Computed values

When the neutral V_{Au} defect in MgAgAs-type YAuPb (pure-element reservoirs, 24-atom supercell) is calculated with DFT-r2SCAN, the E_form is 1.59 eV.
When InSc2N3 (space group Immm) is calculated with DFT-PBEsol, the theoretical minimum vertical band gap is 1.591 eV.